First-principles data

## Al<sub>3</sub>Hf<sub>2</sub>Ti<sub>2</sub> (space group P6/mmm)
PET-OMat-S (machine-learned potential) results
elastic constant C44: 78.61 GPa
Poisson's ratio (Hill average): 0.226
longitudinal speed of sound in a polycrystal: 5.420 km/s
transverse speed of sound in a polycrystal: 3.227 km/s
elastic Debye temperature: 407.6 K

## Br<sub>6</sub>CdRbY (space group P312)
LDA results
remark: doubtful: it includes the strain energy of another functional's geometry
formation energy: -1.8 eV/atom